Calculated properties

At the DFT (r2SCAN) level, Pt<sub>i</sub> migration in monoclinic indium gallium zinc oxide in P2/m, monoclinic (with its cations ordered, path: the lowest for long-range travel along one line, charge +2) (remark: a rival form or path lies close; not checked against measurements) shows a migration volume (positive if pressure raises the barrier) of 1.9 Å3, a dE_m/dε for in-plane biaxial strain, (001) plane (ε > 0 in tension) of 45 meV/% and a strain derivative of the migration barrier for uniaxial stress along [100] (tensile strain positive) of -24 meV/%.